DFT results

Task: estimate the PBEsol result for AgSnBi (space group Cm, monoclinic).
Answer: mean distance from the Ag site to its 6 nearest neighbours 2.954 Å